formula	system	theory	remark	result
Si(110) covered with hydrogen except at the reacting site	band of the Si-B stretch of BH2 bonded to Si (mixed with the motion of the slab's own bonds; one mode per cell) at the reacting site after the step BH3(g) → BH2* + H* (at two bonded surface atoms (bare Si and bare Si)), cell area 1.3 nm²	rev-vdW-DF2	the product may have lower forms	mean bond length ⟨r⟩ of the stretching bonds 1.969 angstrom
α-cristobalite SiO2(101) with 4.9 single silanols per nm²	band of the O-H stretch of hydrogen-bonded OH bonded to Si (the lower in wavenumber of 2 such; one mode per cell) at the reacting site after the step O-H* + SiMe2(NMe2)2 → O-SiMe(NMe2)2* + CH4, 1.6 nm² cell	GGA-PBEsol	the product may have lower forms	mean bond length ⟨r⟩ of the stretching bonds 1.060 angstrom
β-Si3N4(0001) surface terminated with 6.0 NH2 and 6.0 NH per nm²	band of the Si-N stretch of NH2 bonded to Si (mixed with the motion of the slab's own bonds; 3 modes per cell) at the reacting site before the step N-H* + Hf(NMe2)4 → N-Hf(NMe2)3* + HNMe2, cell area 1.5 nm²	r2SCAN+rVV10	-	mean bond length ⟨r⟩ of the stretching bonds 1.728 angstrom; interatomic force constant along the bond axis, from the Cartesian Hessian 20.2 eV/Å²; proportion of the band due to the named motion 66 %
Si0.5Ge0.5(100)-(2×1), with one H on each dimer atom	band of the antisymmetric C-H stretch of CH3 bonded to N (the higher in wavenumber of 2 such; 3 modes per cell) at the reacting site after the step Si-H* + Hf(NMe2)4 → Si-Hf(NMe2)3* + HNMe2, 1.2 nm² cell	r2SCAN+rVV10	one random arrangement of the alloy; the product may have lower forms	mean bond length ⟨r⟩ of the stretching bonds 1.093 angstrom; interatomic force constant along the bond axis, from the Cartesian Hessian 29.7 eV/Å²
AlN(10-10), with one NH2 on each top Al and one H on each top N	band of the Al-N stretch of NH2 bonded to Al (mixed with the motion of the slab's own bonds; 2 modes per cell) at the reacting site before the step N-H* + HfCl4 → N-HfCl3* + HCl, 0.9 nm² cell	GGA-PBEsol	-	mean bond length ⟨r⟩ of the stretching bonds 1.843 angstrom
hydroxylated α-Al2O3(0001), with 15.3 bridging OH per nm²	band of the Al-O stretch of OH bonded to two Al (mixed with the motion of the slab's own bonds; one mode per cell) at the reacting site after the step O-HfCl3* + H2O → O-HfCl2(OH)* + HCl (earlier: HfCl4 binds at O-H and loses Cl as HCl), 1.4 nm² cell	GGA-PBEsol	the product may have lower forms	mean bond length ⟨r⟩ of the stretching bonds 1.809 angstrom
2×1-reconstructed (100) face of germanium with one hydrogen atom chemisorbed on every dimer atom	band of the Ge-Cl stretch of Cl bonded to Ge (one mode per cell) at the reacting site after the step Ge-H* + HfCl4 → Ge-Cl* + HfHCl3, cell area 1.3 nm²	r2SCAN+rVV10	the product may have lower forms	mean bond length ⟨r⟩ of the stretching bonds 2.194 angstrom; interatomic force constant along the bond axis, from the Cartesian Hessian 11.3 eV/Å²
hydroxylated monoclinic HfO2(-111) slab carrying 2.3 bridging and 2.3 terminal OH groups per square nanometer	band of the C-C stretch of CH bonded to two C (mixed with the bend of CH bonded to two C; skeletal bend at CH bonded to two C; the 3rd highest in wavenumber of 3 such; one mode per cell) at the reacting site after the step OH* + aniline → NHPh* + H2O, cell area 1.3 nm²	r2SCAN+rVV10	the product may have lower forms	mean bond length ⟨r⟩ of the stretching bonds 1.391 angstrom; interatomic force constant along the bond axis, from the Cartesian Hessian 32.4 eV/Å²; proportion of the band due to the named motion 49 %